Simulation summary

| Crystal | System | Method | Remark | Result |
|---|---|---|---|---|
| V_O defect in the interface region of HfSiO4 on Si(001) | Si(001)/a-HfSiO4, lower interface (#2), 5.7 Å into the HfSiO4, bonded to 2 Si | TASK | one site in one model; one charge is only metastable; the same calculation in HSE06 missed its lab check | Et − Ev (+1/0), Si -0.99 eV |
| interstitial H near the interface of Si4O5N2 on Si(001) | 0.9 Å into the Si from interface 1, bonded to 1 N at charge +1, bonded to 1 Si at charge -1 | TASK | one site in one model; a metastable level in HSE06; a lower state of another sort isn't counted; the same calculation in HSE06 missed its lab check | Et − Ev (0/-1), Si 0.15 eV |
| O vacancy near the Si(001)/SiO2 boundary (model no. 3) | d = 2.7 Å from interface 1 into a-SiO2, local coordination 2 × Si | HSE06 | one site in one model; one charge is only metastable; not converged with the cell's size; this method missed its lab check | Et − Ev (+2/0), Si -1.59 eV; trap depth below the Si conduction band, +2/0 transition 2.71 eV; ε(+2/0) − E_VBM, a-SiO2 2.01 eV; conduction band minimum of amorphous SiO2 minus the (+2/0) charge transition level 5.47 eV |
| interstitial H near the interface of Si3N4 on Si(001) | 8.5 Å into the Si from interface 1, bonded to 2 Si at charge +1, bonded to 1 Si at charge -1 | TASK | one site in one model; the same calculation in HSE06 missed its lab check | Et − Ev (+1/-1), Si 0.68 eV |
| H interstitial near the HfO2–Si(001) interface | 7.9 Å into the Si from interface 2, the lower (001) face of Si against HfO2, bonded to 2 Si at charge +1, bonded to 1 Si at charge -1 | TASK | one site in one model; a metastable level in HSE06; the same calculation in HSE06 missed its lab check | Et − Ev (0/-1), Si 0.63 eV |
| V_O near the interfaces of a Hf0.5Zr0.5O2/SiO2 bilayer on Si(001) | 1.8 Å into the amorphous Hf0.5Zr0.5O2 from interface 3, the second interface of SiO2 with Hf0.5Zr0.5O2, at a site bonded to 1 Hf + 1 Si | TASK | one site in one model; one charge is only metastable; not converged with the cell's size; a lower structure may be missing; the same calculation in HSE06 missed its lab check | Et − Ev (+2/0), Si -0.93 eV |